Calculated properties

Formula & Space group & Method & Remark & E_form [eV per atom] \\
\hline
Y2BaS2Se2 & Cccm & AM05 & doubtful: it includes the strain energy of another functional's geometry & -1.8 \\
ZnSr2PAs & Cmc21 & DFT (r2SCAN) & - & -1.1 \\
TeSe3O8 & Ama2 & rVV10 & - & -0.8 \\
PbGeSi4 & Cm & hybrid DFT (HSE06) & doubtful: it includes the strain energy of another functional's geometry & 0.2 \\
InY3O6 & R3 & DFT (PBEsol) & - & -3.1 \\
Co2LaGe2 & I4/mmm & hybrid DFT (HSE06) & doubtful: it includes the strain energy of another functional's geometry & -0.4 \\
In4BSb5 & Imm2 & DFT (PBEsol) & - & 0.1 \\
ordered Ge0.9Si0.1 & R3m & BLYP & doubtful: it includes the strain energy of another functional's geometry & 0.1 \\
antiperovskite Sr3PbO & Pm-3m & hybrid DFT (HSE06) & - & -1.5 \\
BiAl3InAs3 & Pm & r²SCAN+SOC & doubtful: it includes the strain energy of another functional's geometry & -0.4 \\
Y2ScInN4 & R3m & DFT (PBEsol) & - & -1.4 \\
indium orthotantalate (InTaO4) & Cmmm & DFT (PBEsol) & - & -2.4 \\
lithium aluminum disulfide (LiAlS2) & I-42d & rVV10 & - & -1.4 \\
Ni5GeAs & P4/mmm & LAK & - & -0.2 \\
ZnBeSe2 & Pna21 & MACE-MPA-0 (machine-learned potential) & - & -0.8 \\
ordered Ti1.5Hf0.5Cu & P4/mmm & optPBE-vdW & - & 0.0 \\